DFT-HSE06 gives a vanadium atom occupying a Si lattice site in disilicon dinitride oxide [Cmc2₁] (charge 0, spin 1/2, about C1 symmetry, nucleus: V with 1 O at 1.75 Å and 3 N at 1.84 to 1.85 Å, part of the defect and with the most spin) (remark: transition-metal guests' couplings missed their lab check; the orbital term is left out, and may be large) an axial anisotropy (A∥ − A_iso)/2 of the ⁵¹V hyperfine tensor of -92.8 MHz.